Bi2Sn3Sb6 [R3m, No. 160] was studied in hybrid DFT (HSE06), where its electronic DOS in a window of about ±0.4 eV centered on the Fermi energy equals 0.297 states/eV per atom.
Within rev-vdW-DF2, As2SSe2 [R-3m] is found to have a hole effective mass (harmonic mean over directions) of 0.199 m_e, a polycrystalline shear modulus in the Voigt-Reuss-Hill approximation of 27.63 GPa, an isotropic Young's modulus in the Voigt–Reuss–Hill (VRH) scheme of 67.85 GPa, an elastic tensor component C11 of 120.3 GPa and an elastic tensor component C12 of 26.87 GPa.
Hf2InO [P63/mmc, No. 194] was studied in DFT (PBEsol), where its V/N equals 16.2 Å^3/atom.
FeCoPd4Ni10 [C2/m] (-1% uniaxial strain along [010]) was studied in DFT (PBEsol), where its net magnetic moment μ equals 0.74 Bohr magnetons per atom.